DFT results

According to DFT (r2SCAN), TiS$_3$C$_2$N$_2$ in #1 has an electronic dielectric constant of 5.68.
According to DFT (r2SCAN), IrBr$_3$ in #148 has an electronic dielectric constant of 5.56.
At the DFT (r2SCAN) level, Ag$_3$TlS$_2$ in #12 shows an electronic dielectric constant of 9.54, a min ω$_{opt}$(Γ) of 8 1/cm and a frequency of the highest optical mode at the Γ point (LO–TO splitting included) of 276 1/cm.
At the DFT (r2SCAN) level, Sr$_2$S$_3$O$_{11}$ in #1 shows an electronic dielectric constant of 2.43.
According to DFT (r2SCAN), CaZrF6 in Cmme has an electronic dielectric constant of 2.42, a min ω$_{opt}$(Γ) of -36 1/cm and a frequency of the highest optical mode at the Γ point (LO–TO splitting included) of 645 1/cm.
At the HSE06+D3 level, MoO$_3$ in #4 shows an electronic dielectric constant of 4.70, a min ω$_{opt}$(Γ) of 134 1/cm, a frequency of the highest optical mode at the Γ point (LO–TO splitting included) of 1064 1/cm, a largest principal component of the Born dynamical charge on molybdenum of 9.12 e and a refractive index for light polarised along the slowest principal axis of 2.32. Experiment gives MoO3 (Pnma) an electronic permittivity of 5 (300 K, average over directions).
According to DFT (r2SCAN), PbGe$_2$Br$_3$Cl$_3$ in #1 has an electronic dielectric constant of 4.45.
According to DFT (r2SCAN), KCN in #44 has an electronic dielectric constant of 2.02, a min ω$_{opt}$(Γ) of 120 1/cm, a frequency of the highest optical mode at the Γ point (LO–TO splitting included) of 2146 1/cm and a mean infrared-active phonon frequency of 147 1/cm.